{"formula": "Co4Rh2MoW", "sg": "Amm2", "xc": "r2SCAN+rVV10", "density of states within about 0.4 eV of the Fermi energy [states/eV per atom]": 0.636, "spin polarisation near the Fermi level [%]": -4.07, "highest spin magnetic moment among all atomic sites [Bohr magnetons]": 1.264}
{"formula": "Si4GeSn3", "sg": "P3m1", "case": "In substituting for Sn (site 1 of 3), 8.33% In", "xc": "rMS-RPBEl", "density of states within about 0.4 eV of the Fermi energy [states/eV per atom]": 0.122}
{"formula": "Al7Ag", "sg": "R-3m", "case": "neutral V_Al defect (site 2 of 4), 32 atoms/cell", "xc": "mBEEF", "density of states within about 0.4 eV of the Fermi energy [states/eV per atom]": 0.365}
{"formula": "Mg2Y4MnCrB2", "sg": "I4/mmm", "xc": "r2SCAN", "remark": "doubtful: the average over energy may be far from the value at the Fermi level itself, and can even change the other way", "density of states within about 0.4 eV of the Fermi energy [states/eV per atom]": 0.578}
{"formula": "AlAu5Mg", "sg": "P4/mmm", "case": "Ag_Au defect (12-fold site), 1/20 substitution", "xc": "mBEEF", "density of states within about 0.4 eV of the Fermi energy [states/eV per atom]": 0.277}
{"formula": "Ca3Cu4Si2", "sg": "C2/m", "case": "neutral Si interstitial, 27-atom cell", "xc": "r2SCAN", "density of states within about 0.4 eV of the Fermi energy [states/eV per atom]": 0.368}
{"formula": "AlZn2Sr4Si5", "sg": "P-6m2", "case": "neutral Sr_i defect, 36 atoms/cell", "xc": "r2SCAN", "density of states within about 0.4 eV of the Fermi energy [states/eV per atom]": 0.341}
{"formula": "V2W2S7Se", "sg": "P1", "case": "Ta_V defect (site 1 of 2), 1/4 substitution", "xc": "rVV10", "density of states within about 0.4 eV of the Fermi energy [states/eV per atom]": 0.269, "spin polarisation near the Fermi level [%]": -33.73, "total magnetic moment per cell [Bohr magnetons]": 3.396, "highest spin magnetic moment among all atomic sites [Bohr magnetons]": 0.894}
{"formula": "Ni4PdCo2Fe", "sg": "P-4m2", "xc": "PBEsol", "density of states within about 0.4 eV of the Fermi energy [states/eV per atom]": 1.137, "spin polarisation near the Fermi level [%]": -57.40, "highest spin magnetic moment among all atomic sites [Bohr magnetons]": 2.670}
{"formula": "Cr4TiSe8", "sg": "P-3m1", "xc": "HSE06", "density of states within about 0.4 eV of the Fermi energy [states/eV per atom]": 0.105, "spin polarisation near the Fermi level [%]": 65.36, "highest spin magnetic moment among all atomic sites [Bohr magnetons]": 3.220}
{"formula": "Nb5Si3", "sg": "Fmmm", "case": "Pt substituting for Nb (11-fold site), 1 in 20", "xc": "r2SCAN", "density of states within about 0.4 eV of the Fermi energy [states/eV per atom]": 0.401}
{"formula": "HfTiV2Se8", "case": "neutral Se vacancy (next to 2 Hf and 1 V) in a sheet, 36-atom cell", "xc": "HSE06", "density of states within about 0.4 eV of the Fermi energy [states/eV per atom]": 0.081, "spin polarisation near the Fermi level [%]": 53.11, "highest spin magnetic moment among all atomic sites [Bohr magnetons]": 1.686}
{"formula": "Cu6Pt", "sg": "R-3m", "case": "Ag_Pt defect, 1/4 substitution", "xc": "r2SCAN+SOC", "density of states within about 0.4 eV of the Fermi energy [states/eV per atom]": 0.295}
{"formula": "Fe2B2O5", "sg": "P-1", "case": "neutral Fe_B defect (site 1 of 2), 36 atoms/cell", "xc": "HSE06", "density of states within about 0.4 eV of the Fermi energy [states/eV per atom]": 0.018, "total magnetic moment per cell [Bohr magnetons]": 37, "highest spin magnetic moment among all atomic sites [Bohr magnetons]": 3.904}
{"formula": "Sn2Ga3FeSc3", "sg": "P-62m", "case": "neutral Fe_Sn defect, 27 atoms/cell", "xc": "r2SCAN+rVV10", "density of states within about 0.4 eV of the Fermi energy [states/eV per atom]": 0.499, "spin polarisation near the Fermi level [%]": -31.10, "total magnetic moment per cell [Bohr magnetons]": 4.892, "highest spin magnetic moment among all atomic sites [Bohr magnetons]": 2.300}
{"formula": "Al2In2N3P", "sg": "Pm", "case": "neutral In_P defect, 32 atoms/cell", "xc": "PBEsol", "density of states within about 0.4 eV of the Fermi energy [states/eV per atom]": 0.074}
{"formula": "Hf3TiN4", "sg": "Cmmm", "case": "Zr substituting for Hf (site 2 of 2), 8.33% Zr", "xc": "SCAN", "density of states within about 0.4 eV of the Fermi energy [states/eV per atom]": 0.374}
{"formula": "CuPt2", "sg": "C2/m", "xc": "optB86b-vdW", "density of states within about 0.4 eV of the Fermi energy [states/eV per atom]": 0.853}
{"formula": "AuAg2Sn", "sg": "P4/mmm", "xc": "HSE12s", "density of states within about 0.4 eV of the Fermi energy [states/eV per atom]": 0.255}
{"formula": "Rh7Yb4Sb6", "sg": "Im-3m", "case": "Co_Rh defect (6-fold site), 1/14 substitution", "xc": "PBEsol+SOC", "remark": "4f moments left out", "density of states within about 0.4 eV of the Fermi energy [states/eV per atom]": 0.419, "highest spin magnetic moment among all atomic sites [Bohr magnetons]": 1.043, "largest absolute orbital contribution to an atom's magnetic moment [Bohr magnetons]": 0.102}
{"formula": "RhNb14Ta", "sg": "P4/mmm", "xc": "r2SCAN", "density of states within about 0.4 eV of the Fermi energy [states/eV per atom]": 1.113}
{"formula": "SnZn2Zr5", "sg": "Fmmm", "xc": "r2SCAN", "density of states within about 0.4 eV of the Fermi energy [states/eV per atom]": 1.256}
{"formula": "Zn2Cu2Ca", "sg": "I4/mmm", "xc": "r2SCAN", "density of states within about 0.4 eV of the Fermi energy [states/eV per atom]": 0.421}
{"formula": "Ti2NbBa3O9", "sg": "P-3m1", "case": "neutral V_O defect (next to 1 Nb and 1 Ti), 30 atoms/cell", "xc": "LDA", "density of states within about 0.4 eV of the Fermi energy [states/eV per atom]": 0.310}